{"compound": "La4O10PbSn", "space_group": "P2/m, monoclinic", "system": "uniaxially strained by +4.5% along [010]", "method": "r²SCAN+rVV10", "mean atomic volume [A^3/atom]": 13.9}
{"compound": "Ba2MoNbO6", "space_group": "Fm-3m, cubic", "system": "at p = 10 GPa", "method": "PET-OMat-S (machine-learned potential)", "remark": "not the ground state", "mean atomic volume [A^3/atom]": 13.6}
{"compound": "Ti5In4Ga", "space_group": "P4/mmm", "system": "-3% uniaxial strain along [110]", "method": "PBEsol", "DOS near E_F (about ±0.2 eV) [states/eV per atom]": 0.805, "total energy per atom referenced to zero strain [meV atom⁻¹]": 5.348, "uniaxial stress σ (positive in tension) [GPa]": -3.023}
{"compound": "CoGePtSi", "space_group": "Pmc21, orthorhombic", "system": "shear strain of +5.4% between the [001] and [100] directions", "method": "r2SCAN", "nearest-neighbor distance averaged over all atoms [Å]": 2.333, "minimum first-shell distance around Co [Å]": 2.286, "longest Co bond length in the first coordination shell [Å]": 2.926}
{"compound": "YIrP", "space_group": "P-6m2", "method": "vdW-DF2", "mean atomic volume [A^3/atom]": 20.4}
{"compound": "Mg2CdHgTe4", "space_group": "I-4", "method": "HSE06", "formation energy per atom [eV/atom]": -0.73}
{"compound": "AgAl4Ba2Mg", "space_group": "C2/m, monoclinic", "method": "HSE06", "DOS near E_F (about ±0.2 eV) [states/eV per atom]": 0.490}
{"compound": "CmS2", "space_group": "P21/m, monoclinic", "system": "uniaxially strained by +0.8% along [001]", "method": "PBEsol", "mean atomic volume [A^3/atom]": 19.6}
{"compound": "C2HCl5", "space_group": "Pnma, orthorhombic", "system": "uniaxial [001] strain of +2.4%, laterally clamped", "method": "r²SCAN+D4", "electron effective mass m* [m_e]": 1.73}
{"compound": "SrPdH6", "space_group": "R-3m", "method": "PBEsol", "mean atomic volume [A^3/atom]": 9.9}
{"compound": "Au3Cu", "space_group": "P63/mmc, hexagonal", "method": "rMS-RPBEl", "DOS near E_F (about ±0.2 eV) [states/eV per atom]": 0.274, "ΔE relative to Pm-3m [meV atom⁻¹]": 8.30}
{"compound": "As3CsHgO6", "space_group": "R3, rhombohedral", "method": "mBJ", "harmonic average of the effective mass of holes over crystal directions [m_e]": 1.047}